## MoBr₄(g) = Mo(s) + 2 Br₂(g)
ωB97M(2) with measured sublimation enthalpies results
remark: the same calculation in ωB97M-V missed its lab check
ΔH_r at 298 K: 2.36 eV